Computed values

According to PET-OMat-S (machine-learned potential), AgMo [P2$_{1}$/m] has a volume of 16.7 Å³ per atom.
According to PET-MAD-S 1.6+D3(BJ) (machine-learned potential), Hg$_{2}$MgTe$_{3}$ [I$\bar{4}$m2] has a volume of 34.2 Å³ per atom.